Computed values

When TiScO [P4/nmm, #129] is calculated with hybrid DFT (HSE06), the sizes of the largest moments within atomic spheres (Ti) is 0.75 μB.
We ran hybrid DFT (HSE06) on RuCoBiSrO6 [Pc, #7] and found that its sizes of the largest moments within atomic spheres (Co) is 2.61 μB, its sizes of the largest moments within atomic spheres (Ru) is 1.57 μB and its sizes of the largest moments within atomic spheres (O) is 0.23 μB.
We ran hybrid DFT (HSE06) on V5Ti3O16 [Cm, #8] and found that its sizes of the largest moments within atomic spheres (V) is 0.82 μB.
When PuMn2CsBr8 [R-3, #148] is calculated with hybrid DFT (HSE06), the sizes of the largest moments within atomic spheres (Pu) is 4.81 μB and the sizes of the largest moments within atomic spheres (Mn) is 4.37 μB.
When VMnF6 [P-1, #2] is calculated with hybrid DFT (HSE06), the sizes of the largest moments within atomic spheres (Mn) is 4.23 μB and the sizes of the largest moments within atomic spheres (V) is 0.81 μB.
When BaFe2P4O14 [P-1, #2] is calculated with hybrid DFT (HSE06), the sizes of the largest moments within atomic spheres (Fe) is 4.10 μB.
When Ir3CoBa2O12 [C2/m, #12] is calculated with hybrid DFT (HSE06), the sizes of the largest moments within atomic spheres (Ir) is 1.10 μB, the sizes of the largest moments within atomic spheres (Co) is 1.04 μB and the sizes of the largest moments within atomic spheres (O) is 0.26 μB.
We ran hybrid DFT (HSE06) on Pt2CoK2O6 [C2/m, #12] and found that its sizes of the largest moments within atomic spheres (Co) is 2.63 μB.